DFT results

When CdSnO3 (space group R32) is calculated with PBEsol, the bulk modulus is 153 GPa. When CdSnO3 (phase not stated) is measured, the bulk modulus is 185 GPa.